First-principles data

According to EAM (force field), Al5Ti (space group P-62m) has a ΔE_mix vs. P63/mmc Ti and P63/mmc Al of -196.1 meV/atom.